ordered In<sub>0.5</sub>Al<sub>0.5</sub>P<sub>0.5</sub>Sb<sub>0.125</sub>As<sub>0.375</sub> (space group R3m) / PET-MAD-S 1.6 (machine-learned potential) / isotropic shear modulus μ (Hill approximation) 31.98 GPa / Hill Young's modulus E<sub>H</sub> 82.21 GPa / elastic tensor component C<sub>11</sub> 113.8 GPa / elastic tensor component C<sub>12</sub> 43.11 GPa / elastic tensor component C<sub>13</sub> 34.79 GPa / elastic tensor component C<sub>33</sub> 121.2 GPa
B2 MgSc, V<sub>Mg</sub><sup>0</sup>, 32-atom cell / r2SCAN / near-Fermi-level density of states (DOS, window half-width ≈ 0.4 eV) 1.076 states/eV per atom
LuGaO<sub>3</sub> (space group R3c), (11-20) slab, 10.8 Å film / r2SCAN+D3(BJ) / conduction band minimum below the vacuum level 3.49 eV
ScFeCl<sub>6</sub>, sheet / PBE / net spin moment 0.62 Bohr magnetons per atom
Ni<sub>4</sub>FePt<sub>3</sub> (space group I4/mmm) / PBEsol / net spin moment 0.84 Bohr magnetons per atom
MoWS4 (space group P-6m2), Sb substituting for Mo, under -1% of biaxial strain in the (0001) plane, 1 in 4 / HSE06 / total spin magnetic moment of the cell 1 Bohr magnetons / maximum spin magnetic moment on a single atom 0.252 Bohr magnetons
SnS (space group Pnma), (010) surface, 8.0 Å film / PBEsol / surface energy γ 0.42 J m-2
GaAs (gallium arsenide), (110) slab, 18.3 Å film / HSE06@PBE / computed bandgap 1.20 eV [experimental value: bulk GaAs (ZnS type, F-43m): band gap 1.35 eV (298 K)]
ordered W<sub>0.5</sub>Mo<sub>0.5</sub>SSe (space group Cm) / SCAN (remark: doubtful) / m<sub>e</sub>* 0.64 m₀
HfSnTeSSe<sub>2</sub>, sheet / r2SCAN (remark: doubtful) / work function 5.68 eV
B2 ruthenium aluminide, Ru<sub>Al</sub><sup>0</sup>, 32-atom cell, Ru-rich / r2SCAN / defect formation energy 1.19 eV
AuInTe2 (space group R3m), Br substituting for Te (next to 3 Au and 1 In), 1 in 14 / LDA (remark: doubtful: it includes the strain energy of another functional's geometry) / energy of substitution -0.30 eV